Simulation summary

the reaction 4/3 RuOF4(g) + 2/3 Si2H6(g) → Ru(s) + 1/3 RuO4(g) + 4/3 SiF4(g) + 2 H2(g) by ωB97M(2) with measured sublimation enthalpies (remark: the same calculation in ωB97M-V missed its lab check) -> reaction enthalpy at 298 K -12.41 eV
reaction MoH2Cp2(g) + 5/6 (CH3)3CNH2(g) → Mo(s) + 7/3 cyclo[CH2CH2CH2CHCH](g) + 5/6 CH3CN(g) by CCSD(T) with measured sublimation enthalpies -> reaction enthalpy at 298 K -0.32 eV
the reaction Rh(CH2CHCHCH2)Cp(g) + 19 O3(g) → Rh(s) + 9 CO2(g) + 9/2 H2(g) + 19 O2(g) + H2O(g) by ωB97M(2) with measured sublimation enthalpies (remark: the same calculation in ωB97M-V missed its lab check) -> reaction enthalpy at 298 K -76.08 eV
reaction Ir(CH2CHCHCH2)Cp(g) + 15/2 chd(g) → Ir(s) + 17/2 C6H6(g) + 4 H2(g) + 3 CH4(g), chd: 1,3-cyclohexadiene by CCSD(T) with measured sublimation enthalpies -> reaction enthalpy at 298 K -5.73 eV